At the r²SCAN level, Ca2Mg12Al7 [P-3] shows a plasma frequency of 4.93 eV, a rms Fermi velocity of 7.41 ×10⁵ m/s, a resistivity times mean free path of 16.6 ×10⁻¹⁶ Ω m², a lowest plasma frequency of 4.34 eV, a highest plasma frequency of 5.93 eV and a resistivity times mean free path along best axis of 12.1 ×10⁻¹⁶ Ω m².
According to r²SCAN, LaIr [Cmcm] has a plasma frequency of 2.05 eV, a rms Fermi velocity of 4.62 ×10⁵ m/s, a resistivity times mean free path of 59.8 ×10⁻¹⁶ Ω m², a lowest plasma frequency of 1.42 eV, a highest plasma frequency of 2.86 eV and a resistivity times mean free path along best axis of 34.4 ×10⁻¹⁶ Ω m².
At the r2SCAN+rVV10 level, NbNi2TeSe2 [P21/m] shows a plasma frequency of 1.86 eV, a rms Fermi velocity of 2.46 ×10⁵ m/s, a resistivity times mean free path of 38.3 ×10⁻¹⁶ Ω m², a lowest plasma frequency of 1.18 eV, a highest plasma frequency of 2.54 eV and a resistivity times mean free path along best axis of 21.2 ×10⁻¹⁶ Ω m².
According to r²SCAN, ScTiIn [Cmcm] has a plasma frequency of 1.79 eV, a rms Fermi velocity of 2.31 ×10⁵ m/s, a resistivity times mean free path of 39.8 ×10⁻¹⁶ Ω m², a lowest plasma frequency of 1.43 eV, a highest plasma frequency of 2.24 eV and a resistivity times mean free path along best axis of 29.5 ×10⁻¹⁶ Ω m².
According to r2SCAN+rVV10, La4Au3Sb8 [P-4m2] has a plasma frequency of 4.27 eV, a rms Fermi velocity of 7.73 ×10⁵ m/s, a resistivity times mean free path of 23.9 ×10⁻¹⁶ Ω m², a lowest plasma frequency of 1.12 eV, a highest plasma frequency of 5.16 eV and a resistivity times mean free path along best axis of 16.6 ×10⁻¹⁶ Ω m².
At the r²SCAN level, Ti9Ta4Al11 [Cmmm] shows a plasma frequency of 2.83 eV, a rms Fermi velocity of 3.09 ×10⁵ m/s, a resistivity times mean free path of 20.8 ×10⁻¹⁶ Ω m², a lowest plasma frequency of 2.51 eV, a highest plasma frequency of 3.32 eV and a resistivity times mean free path along best axis of 15.5 ×10⁻¹⁶ Ω m².
At the r²SCAN level, Ti4GaSnN2 [P-6m2] shows a plasma frequency of 3.95 eV, a rms Fermi velocity of 4.05 ×10⁵ m/s, a resistivity times mean free path of 14.2 ×10⁻¹⁶ Ω m², a lowest plasma frequency of 2.84 eV, a highest plasma frequency of 4.40 eV and a resistivity times mean free path along best axis of 12.2 ×10⁻¹⁶ Ω m².
According to r²SCAN, ZrZn11Al [C2/m] has a plasma frequency of 4.72 eV, a rms Fermi velocity of 7.18 ×10⁵ m/s, a resistivity times mean free path of 18.6 ×10⁻¹⁶ Ω m², a lowest plasma frequency of 4.44 eV, a highest plasma frequency of 5.12 eV and a resistivity times mean free path along best axis of 15.6 ×10⁻¹⁶ Ω m².
According to r²SCAN, Pt5Cu3 [R-3m] has a plasma frequency of 6.67 eV, a rms Fermi velocity of 6.67 ×10⁵ m/s, a resistivity times mean free path of 7.70 ×10⁻¹⁶ Ω m², a lowest plasma frequency of 5.69 eV, a highest plasma frequency of 7.11 eV and a resistivity times mean free path along best axis of 6.99 ×10⁻¹⁶ Ω m².
At the r²SCAN level, V3CrCo12 [P4/mmm] shows a plasma frequency of 3.59 eV, a rms Fermi velocity of 2.86 ×10⁵ m/s, a resistivity times mean free path of 12.8 ×10⁻¹⁶ Ω m², a lowest plasma frequency of 3.39 eV, a highest plasma frequency of 3.68 eV and a resistivity times mean free path along best axis of 11.7 ×10⁻¹⁶ Ω m².
According to r²SCAN, Rh2IrCu [P4/mmm] has a plasma frequency of 6.42 eV, a rms Fermi velocity of 5.26 ×10⁵ m/s, a resistivity times mean free path of 6.88 ×10⁻¹⁶ Ω m², a lowest plasma frequency of 5.55 eV, a highest plasma frequency of 6.81 eV and a resistivity times mean free path along best axis of 6.06 ×10⁻¹⁶ Ω m².
According to r²SCAN, ScNiRuIn [Pmmm] has a plasma frequency of 2.88 eV, a rms Fermi velocity of 5.26 ×10⁵ m/s, a resistivity times mean free path of 32.1 ×10⁻¹⁶ Ω m², a lowest plasma frequency of 2.56 eV, a highest plasma frequency of 3.35 eV and a resistivity times mean free path along best axis of 24.6 ×10⁻¹⁶ Ω m².
According to r²SCAN, Sc2Cr2Ge2C [I4/mmm] has a plasma frequency of 1.68 eV, a rms Fermi velocity of 1.72 ×10⁵ m/s, a resistivity times mean free path of 33.7 ×10⁻¹⁶ Ω m², a lowest plasma frequency of 1.56 eV, a highest plasma frequency of 1.89 eV and a resistivity times mean free path along best axis of 27.7 ×10⁻¹⁶ Ω m².
At the r²SCAN level, Cr3NiAs4 [P2/m] shows a plasma frequency of 3.48 eV, a rms Fermi velocity of 5.39 ×10⁵ m/s, a resistivity times mean free path of 24.0 ×10⁻¹⁶ Ω m², a lowest plasma frequency of 3.06 eV, a highest plasma frequency of 3.72 eV and a resistivity times mean free path along best axis of 21.6 ×10⁻¹⁶ Ω m².
According to r²SCAN, CaTiPt2Zn [I-4m2] has a plasma frequency of 3.15 eV, a rms Fermi velocity of 2.98 ×10⁵ m/s, a resistivity times mean free path of 16.5 ×10⁻¹⁶ Ω m², a lowest plasma frequency of 2.89 eV, a highest plasma frequency of 3.27 eV and a resistivity times mean free path along best axis of 15.7 ×10⁻¹⁶ Ω m².
At the r²SCAN level, MoFe2 [Fd-3m] shows a plasma frequency of 4.21 eV, a rms Fermi velocity of 2.89 ×10⁵ m/s, a resistivity times mean free path of 8.89 ×10⁻¹⁶ Ω m² and a spin polarisation of current of 25 %.
According to r²SCAN, Sr2Pd3AgSn4 [P-4m2] has a plasma frequency of 4.89 eV, a rms Fermi velocity of 6.89 ×10⁵ m/s, a resistivity times mean free path of 14.7 ×10⁻¹⁶ Ω m², a lowest plasma frequency of 3.59 eV, a highest plasma frequency of 5.43 eV and a resistivity times mean free path along best axis of 11.6 ×10⁻¹⁶ Ω m².
At the r²SCAN level, SrPd2Al3 [Cmcm] shows a plasma frequency of 3.89 eV, a rms Fermi velocity of 5.17 ×10⁵ m/s, a resistivity times mean free path of 18.6 ×10⁻¹⁶ Ω m², a lowest plasma frequency of 3.84 eV, a highest plasma frequency of 3.95 eV and a resistivity times mean free path along best axis of 16.4 ×10⁻¹⁶ Ω m².
According to r²SCAN, Ti6CoAs2 [P-62m] has a plasma frequency of 1.93 eV, a rms Fermi velocity of 2.10 ×10⁵ m/s, a resistivity times mean free path of 30.9 ×10⁻¹⁶ Ω m², a lowest plasma frequency of 1.24 eV, a highest plasma frequency of 2.85 eV and a resistivity times mean free path along best axis of 14.9 ×10⁻¹⁶ Ω m².
According to r²SCAN, Nb2PtZn [Pmmm] has a plasma frequency of 5.84 eV, a rms Fermi velocity of 5.96 ×10⁵ m/s, a resistivity times mean free path of 9.43 ×10⁻¹⁶ Ω m², a lowest plasma frequency of 5.25 eV, a highest plasma frequency of 6.37 eV and a resistivity times mean free path along best axis of 7.85 ×10⁻¹⁶ Ω m².
At the r²SCAN level, Sr2IrCuAl4 [Amm2] shows a plasma frequency of 3.65 eV, a rms Fermi velocity of 5.01 ×10⁵ m/s, a resistivity times mean free path of 20.0 ×10⁻¹⁶ Ω m², a lowest plasma frequency of 3.06 eV, a highest plasma frequency of 4.43 eV and a resistivity times mean free path along best axis of 14.7 ×10⁻¹⁶ Ω m².
According to r2SCAN+rVV10, La6Sb3AsP2 [C2/m] has a plasma frequency of 1.02 eV, a rms Fermi velocity of 4.11 ×10⁵ m/s, a resistivity times mean free path of 202 ×10⁻¹⁶ Ω m², a lowest plasma frequency of 0.95 eV, a highest plasma frequency of 1.07 eV and a resistivity times mean free path along best axis of 186 ×10⁻¹⁶ Ω m².
According to r²SCAN, Fe6AlB2 [Immm] has a plasma frequency of 2.85 eV, a rms Fermi velocity of 2.57 ×10⁵ m/s, a resistivity times mean free path of 18.8 ×10⁻¹⁶ Ω m², a lowest plasma frequency of 2.77 eV, a highest plasma frequency of 2.96 eV and a resistivity times mean free path along best axis of 18.6 ×10⁻¹⁶ Ω m².
At the r²SCAN level, Hf3Ta3N [Fd-3m] shows a plasma frequency of 2.07 eV, a rms Fermi velocity of 1.86 ×10⁵ m/s and a resistivity times mean free path of 24.0 ×10⁻¹⁶ Ω m².